W (110), bare, reaction Hf(MeCp)2Me(OMe) → Hf(MeCp)2(OMe)* + Me* (Hf(MeCp)2Me(OMe) = methoxo(methyl)bis(methylcyclopentadienyl)hafnium) at a full inhibitor layer of ethanol (bound by EtOH → C2H5O* + ½ H2; 6.7 per nm²), less one molecule per cell,, 1.48 nm² slab cell, gas phase at 10 Pa
functional: transition-state theory on rev-vdW-DF2//r2SCAN+rVV10
remark: not checked against measurements; a product has no bond to the surface, and might desorb; an unconfirmed saddle; the reference layer relaxed to a lower form; with estimated vibrations
log10(net TOF / s⁻¹) at 150 °C, without competing reactions: -23.8
log10(net TOF / s⁻¹) at 250 °C, without competing reactions: -20.4
log10(net TOF / s⁻¹) at 350 °C, without competing reactions: -19.3